r²SCAN predicts that Li$_{3}$AlGa$_{2}$O$_{6}$ [Cm] has a highest zone-centre vibration of the computed cell of 875.8 cm⁻¹ and an energy of mixing from LiAlO2 and LiGaO2 in the R3m structure of -2.216 meV/atom.

r²SCAN predicts that Cu4I3Cl [P-43m] has a highest zone-centre vibration of the computed cell of 185.0 cm⁻¹ and an energy of mixing from CuI and CuCl in the F-43m structure of 20.80 meV/atom.

PET-OMat-S (machine-learned potential) predicts that Li$_{4}$Pb$_{2}$SnGeS$_{4}$Se$_{4}$ [P2] has a highest zone-centre vibration of the computed cell of 370.9 cm⁻¹.

PET-MAD-S 1.6 (machine-learned potential) gives Sn$_{3}$PbF$_{12}$ [P4/mmm] a highest zone-centre vibration of the computed cell of 589.4 cm⁻¹.

SevenNet-l3i5 (machine-learned potential) predicts that La3Sc3As2S [Cm] has a highest zone-centre vibration of the computed cell of 284.1 cm⁻¹, a Poisson's ratio (Hill average) of 0.351, a longitudinal speed of sound in a polycrystal of 3.815 km/s, a transverse speed of sound in a polycrystal of 1.829 km/s and an elastic Debye temperature of 208.7 K.

MACE-MPA-0 (machine-learned potential) predicts that CoAgAl$_{2}$ [Cmme] has a highest zone-centre vibration of the computed cell of 389.9 cm⁻¹.

N12 predicts that Tl4CdHgSe4 [P2/m] has a highest zone-centre vibration of the computed cell of 269.5 cm⁻¹.

PET-MAD-S 1.6+D3(BJ) (machine-learned potential) predicts that Sn$_{3}$Cd$_{2}$S$_{5}$ [C2/m] has a highest zone-centre vibration of the computed cell of 235.6 cm⁻¹.